BaYb2NiO5, thin (100)-oriented layer, about 7 Å thick, with Mn for the outermost Ni by GGA-PBEsol → computed band gap 0.00 eV
CoAu2Zn5, thin (100)-oriented layer, about 8 Å thick (on the ordered crystal's own axes), with Pt for the outermost Au by r²SCAN → computed band gap 0.00 eV
Sr3Mg2Au3Sn (Amm2) by HSE12s → computed band gap 0.00 eV
ZrPtZn2 (F-43m, cubic), (110) surface plane, 4.5 Å film by HSE → computed band gap 0.00 eV